m-HfO2, N-Li pair (N(O)–Li(i)), charge +1, spin 1/2, on the O site with 3 Hf at a mean 2.08 Å, about C1 symmetry, nucleus: Hf with 6 O at 2.03 to 2.25 Å and 1 N at 2.22 Å, 2.22 Å from the atom with the most spin
functional: PBEsol on HSE06 geometries
remark: this charge is never the stable one; the isotropic part lacks core polarization
isotropic ¹⁷⁷Hf hyperfine coupling a: -9.13 MHz
axial ¹⁷⁷Hf hyperfine coupling b (A∥ = a + 2b): 0.72 MHz